formula	space group	case	functional	result
NiRuGe2	P21/m	-	PET-OMat-S (machine-learned potential)	V/N 14.1 Å3/atom
Cu₂UP₂O₁₀	C2/m	+2% biaxial strain parallel to (010)	GGA-PBEsol	net spin moment 0.00 μB/atom